## Cu3FeCsAs2 (No. 164)
r2SCAN+rVV10 results
formation energy: -0.2 eV/atom